Simulation summary

crystal & case & functional & remark & result \\
\hline
amorphous HfO2 on monolayer WSe2 & O dangling bond (backed by one Hf) (charge -1; 1.0 Å into the amorphous HfO2 from the interface; nearest its centre are O at 0.0 Å, Hf at 1.8 Å and O at 3.0 Å) in a stack & PBEsol on HSE06+D3(BJ) geometries & atoms' shifts narrowly missed their lab check; one small model of the interface & initial-state O 1s binding-energy shift caused by the defect (one atom 0.0 Å from the defect's centre) -1.59 eV; initial-state Hf 4f binding-energy shift caused by the defect (one atom 1.8 Å from the defect's centre) -1.22 eV; initial-state O 1s binding-energy shift caused by the defect (one atom 3.0 Å from the defect's centre) -0.24 eV; initial-state Se 3d binding-energy shift caused by the defect (one atom 3.0 Å from the defect's centre) -0.15 eV; initial-state O 1s binding-energy shift caused by the defect (one atom 3.1 Å from the defect's centre, the lower in value of 2 sorts there) -0.38 eV; initial-state O 1s binding-energy shift caused by the defect (mean over 2 atoms 3.1 Å from the defect's centre, the higher in value of 2 sorts there) -0.17 eV \\
rutile-type TiO2 with 1 Be and 1 W substituted on the Ti sublattice per 16-formula-unit cell & most stable of the configurations tested, unstressed, P1 space group & r²SCAN+rVV10 & not checked against measurements; the rutile cell is partly reconstructed; the rutile cell can't hold a distortion that may lower it & share of O in the valence band edge 0.97; share of Ti in the conduction band edge 0.95; share of O in the conduction band edge 0.05 \\